According to PBEsol, a neutral Nb-on-Ge antisite in NbGe2 (P3212) (27-atom cell) (remark: doubtful: the average over energy may be far from the value at the Fermi level itself, and can even change the other way) has a density of states within about 0.4 eV of the Fermi level of 0.399 states/eV per atom.